Al3As2Sb [I-4m2], +0.75% biaxial strain in the (110) plane
functional: PET-OMat-S+D3(BJ) (machine-learned potential)
direction-averaged lattice contribution to the thermal conductivity at room temperature: 33.91 W/mK
in-plane (⊥ c) lattice thermal conductivity at room temperature: 38.66 W/mK
mean phonon thermal conductivity κph at room temperature, excluding phonon-isotope scattering: 34.31 W/mK

LiLaNCl [R3m]
functional: DFT (r2SCAN)
direction-averaged lattice contribution to the thermal conductivity at room temperature: 3.597 W/mK
in-plane (⊥ c) lattice thermal conductivity at room temperature: 4.495 W/mK
lattice thermal conductivity in the c direction at room temperature: 1.800 W/mK
mean phonon thermal conductivity κph at room temperature, excluding phonon-isotope scattering: 3.621 W/mK

GeSiO4 [Cmmm], +3% shear strain between [001] and [100]
functional: PET-OMat-S+D3(BJ) (machine-learned potential)
direction-averaged lattice contribution to the thermal conductivity at room temperature: 47.53 W/mK
mean phonon thermal conductivity κph at room temperature, excluding phonon-isotope scattering: 49.71 W/mK

CdAl4As4S [R3m], (0001) plane strained biaxially by -0.75%
functional: PET-MAD-S 1.6 (machine-learned potential)
direction-averaged lattice contribution to the thermal conductivity at room temperature: 20.42 W/mK
in-plane (⊥ c) lattice thermal conductivity at room temperature: 26.38 W/mK
mean phonon thermal conductivity κph at room temperature, excluding phonon-isotope scattering: 20.72 W/mK

MgI2 [P63mc]
functional: PET-OMAD-S+D3(BJ) (machine-learned potential)
direction-averaged lattice contribution to the thermal conductivity at room temperature: 2.723 W/mK
in-plane (⊥ c) lattice thermal conductivity at room temperature: 3.708 W/mK
lattice thermal conductivity in the c direction at room temperature: 0.753 W/mK
mean phonon thermal conductivity κph at room temperature, excluding phonon-isotope scattering: 2.730 W/mK

GeSi2 [I41/amd], under uniaxial strain of -1% in the [100] direction
functional: PET-OMat-S (machine-learned potential)
direction-averaged lattice contribution to the thermal conductivity at room temperature: 61.92 W/mK
in-plane (⊥ c) lattice thermal conductivity at room temperature: 71.62 W/mK
lattice thermal conductivity in the c direction at room temperature: 42.52 W/mK
mean phonon thermal conductivity κph at room temperature, excluding phonon-isotope scattering: 71.52 W/mK

zinc-blende ZnS [F-43m]
functional: DFT-PBEsol
direction-averaged lattice contribution to the thermal conductivity at room temperature: 41.30 W/mK
mean phonon thermal conductivity κph at room temperature, excluding phonon-isotope scattering: 47.99 W/mK
measured: thermal conductivity 26.6 W/(m K) (cubic, single crystal, 298 K)

kesterite-type Cu2ZnSnS4, under uniaxial strain of -4.5% in the [001] direction
functional: DFT-PBEsol
remark: doubtful: differences from other cells or methods may come from unequal k-meshes, smearings or other settings
direction-averaged lattice contribution to the thermal conductivity at room temperature: 11.93 W/mK
in-plane (⊥ c) lattice thermal conductivity at room temperature: 12.41 W/mK
lattice thermal conductivity in the c direction at room temperature: 10.97 W/mK
mean phonon thermal conductivity κph at room temperature, excluding phonon-isotope scattering: 12.17 W/mK
measured: unstrained Cu2ZnSnS4 (I-4): thermal conductivity 4.72 W/(m K) (300 K)

ordered Sr0.75Ca0.25F2 [Pm-3m]
functional: PET-OMAD-S (machine-learned potential)
direction-averaged lattice contribution to the thermal conductivity at room temperature: 4.460 W/mK
mean phonon thermal conductivity κph at room temperature, excluding phonon-isotope scattering: 4.465 W/mK

ScAuO2 [P63/mmc]
functional: DFT-PBEsol
remark: doubtful
direction-averaged lattice contribution to the thermal conductivity at room temperature: 12.08 W/mK
in-plane (⊥ c) lattice thermal conductivity at room temperature: 10.44 W/mK
lattice thermal conductivity in the c direction at room temperature: 15.34 W/mK
mean phonon thermal conductivity κph at room temperature, excluding phonon-isotope scattering: 12.08 W/mK

PbCdSe2 [R-3m], -1% uniaxial strain along [0001]
functional: PET-MAD-S 1.6 (machine-learned potential)
direction-averaged lattice contribution to the thermal conductivity at room temperature: 1.180 W/mK
in-plane (⊥ c) lattice thermal conductivity at room temperature: 1.111 W/mK
lattice thermal conductivity in the c direction at room temperature: 1.318 W/mK
mean phonon thermal conductivity κph at room temperature, excluding phonon-isotope scattering: 1.183 W/mK

Ga2SbAs [P3m1], 3 + 3 superlattice
functional: DFT-PBEsol
direction-averaged lattice contribution to the thermal conductivity at room temperature: 15.44 W/mK
in-plane (⊥ c) lattice thermal conductivity at room temperature: 17.56 W/mK
lattice thermal conductivity in the c direction at room temperature: 11.21 W/mK
mean phonon thermal conductivity κph at room temperature, excluding phonon-isotope scattering: 15.70 W/mK